{"compound": "non-crystalline HfO2 carrying 6.7 fluorine atoms per nm² of surface", "system": "Si atom (in Cl5Si2; bonded to 3 Cl and Si) of reacted Si2Cl6 (split into Cl5FSi2 (with F from the slab, on Hf) and Cl (on Hf)), adsorbed at a surface density of 0.84 × 10¹⁴ per cm²", "method": "PBEsol ΔSCF on r2SCAN+rVV10 geometries", "remark": "not checked against measurements; one small patch, and a learned potential made the glass; the surface is metastable, as it has a lower form; other products may be lower", "Si 2p3/2 core-level shift with respect to Si bound to 3 Cl and another Si in gaseous Si2Cl6 [eV]": -0.16}